First-principles data

La3Co2Ga4 (space group C2/m, monoclinic); r²SCAN; d(log moment)/d(log volume): 1.52; B: 60.8 GPa
HfFe4P2 (space group P4_2/mnm, tetragonal); r²SCAN; d(log moment)/d(log volume): 1.25; B: 159 GPa
Fe5Al (space group Cmmm, orthorhombic); r²SCAN; d(log moment)/d(log volume): 0.79; B: 145 GPa
Nb3VTe8 (space group P-6m2, hexagonal); r²SCAN+rVV10; d(log moment)/d(log volume): 1.48; B: 29.8 GPa
CeOsSi (space group P4/nmm); r²SCAN; d(log moment)/d(log volume): 1.61; B: 78.3 GPa
Sc2Co2Ga (space group Immm, orthorhombic); r²SCAN; d(log moment)/d(log volume): 3.31; B: 114 GPa
Sc6CrSb2 (space group P-62m, hexagonal); r²SCAN; d(log moment)/d(log volume): 0.84; B: 68.6 GPa
Sc9ZrAl2 (space group P4/mmm, tetragonal); r²SCAN; d(log moment)/d(log volume): 2.85; B: 63.4 GPa
Sc2Ni3Rh3 (space group Pmmm, orthorhombic); r²SCAN; d(log moment)/d(log volume): 1.99; B: 174 GPa
Na2Ti2Sb2O (space group I4/mmm); r²SCAN; d(log moment)/d(log volume): 0.88; B: 51.2 GPa
Y12Ni6Pb (space group Im-3, cubic); r²SCAN; d(log moment)/d(log volume): 3.11; B: 59.5 GPa
Ce2Pt2Cd (space group P4/mbm); r²SCAN; d(log moment)/d(log volume): 1.42; B: 82.8 GPa
LaYMg2 (space group P4/mmm, tetragonal); r²SCAN; d(log moment)/d(log volume): 2.75; B: 37.9 GPa
Mo2Fe3Si (space group P6_3/mmc, hexagonal); r²SCAN; d(log moment)/d(log volume): 1.16; B: 217 GPa
2H-niobium(IV) selenide (space group P6_3/mmc, hexagonal); r²SCAN+rVV10; d(log moment)/d(log volume): 0.80; B: 34.7 GPa; vs experimental value: bulk modulus 41 GPa
Ta2VSi2 (space group P4/mbm, tetragonal); r²SCAN; d(log moment)/d(log volume): 4.20; B: 212 GPa
YCo2Zn4 (space group I4/mmm); r²SCAN; d(log moment)/d(log volume): 0.80; B: 112 GPa
Rh2FeIn (space group P4/mmm, tetragonal); r²SCAN; d(log moment)/d(log volume): 0.45; B: 187 GPa
CaLa3Mg (space group C2/m); r²SCAN; d(log moment)/d(log volume): 2.74; B: 22.6 GPa
MoFeP (space group Pnma, orthorhombic); r²SCAN; d(log moment)/d(log volume): 2.99; B: 283 GPa
RbYbS2 (space group R-3m); r²SCAN+rVV10; d(log moment)/d(log volume): -0.12; B: 46.6 GPa
SrCr2P2 (space group I4/mmm, tetragonal); r²SCAN; d(log moment)/d(log volume): 0.68; B: 64.1 GPa
Dy6FeTe2 (space group P-62m, hexagonal); r²SCAN+rVV10 (remark: 4f moments left out); d(log moment)/d(log volume): 0.85; B: 61.1 GPa
TiMoCrMn (space group F-43m, cubic); r²SCAN; d(log moment)/d(log volume): 5.39; B: 199 GPa
FeCo3B4 (space group Pm, monoclinic); r²SCAN; d(log moment)/d(log volume): 3.77; B: 291 GPa
Co3Ir5 (space group Cmmm, orthorhombic); r²SCAN; d(log moment)/d(log volume): 1.31; B: 279 GPa
MnPd5Ga (space group P4/mmm, tetragonal); r²SCAN; d(log moment)/d(log volume): 0.24; B: 150 GPa
Ni9Pt2Sb (space group P4/mmm, tetragonal); r²SCAN; d(log moment)/d(log volume): 2.15; B: 204 GPa
Sr3CaMn2FeO10 (space group I4mm, tetragonal); r²SCAN+U; d(log moment)/d(log volume): 0.50; B: 154 GPa
V3Ru2Pt3 (space group Immm); r²SCAN; d(log moment)/d(log volume): 3.89; B: 232 GPa
Y4Mg5Zr (space group P4/mmm); r²SCAN; d(log moment)/d(log volume): 0.51; B: 47.3 GPa
Ba2ScZrO6 (space group Fm-3m, cubic); r²SCAN; d(log moment)/d(log volume): 0.37; B: 141 GPa